Simulation summary

Q: What does r2SCAN meta-GGA give for LaCo2B2C [I4/mmm]?
A: The 5d-projected electron count per La site in the occupied bands is 2.0, the centre of gravity of the occupied La 5d states with respect to the Fermi energy is -3.42 eV, the 4f-projected electron count per La site in the occupied bands is 0.2, the centre of gravity of the occupied La 4f states with respect to the Fermi energy is -2.05 eV, the 3d-projected electron count per Co site in the occupied bands is 7.8 and the centre of gravity of the occupied Co 3d states with respect to the Fermi energy is -1.89 eV.